r²SCAN run on strontium titanium ruthenium oxide (Sr2TiRuO6) (Fm-3m, #225) (remark: doubtful: two programs disagree under PBEsol) finished: net spin moment = 0.20 Bohr magnetons per atom
MACE-MPA-0 (machine-learned potential) run on lanthanum yttrium oxide (LaYO4) (Cm, #8) finished: compression modulus = 137 GPa